Computed values

[HSE06 on r²SCAN geometries] Ge in #227, Te replacing Ge at the 90° Lomer dislocation, Burgers vector 1/2⟨110⟩, line along ⟨110⟩, glide plane (001), core structure: 5/7 ring, one defect per 16.1 Å of line (remark: the same calculation in r2SCAN missed its lab check in Si; an electronic state is unsure; the crystal between the cell's cores is strongly sheared): binding energy of the defect to the dislocation, positive for attraction, Fermi level 12% of the way from VBM to CBM, charge state +1 at the core vs +2 in the bulk = 0.57 eV, segregation energy to the dislocation for charge state +1, sign chosen so that positive means attraction = 1.07 eV